DFT results

Task: estimate the r²SCAN+rVV10 result for C12H6N2S4 (P21/c).
Answer: E_hull 269 meV per atom, E_coh 5.22 eV per atom and mass per unit volume 1.71 g/cm3

Task: estimate the r2SCAN result for FrCuH4 (C2/m).
Answer: m*_DOS (electrons) 1.8 m0, CB effective density of states at 300 K 6e+19 cm^-3, energy difference between the first and second conduction bands 1.37 eV, effective mass (holes) 2.7 m0, hole DOS effective mass 2.7 m0 and valence-band effective DOS at 300 K 1.1e+20 cm^-3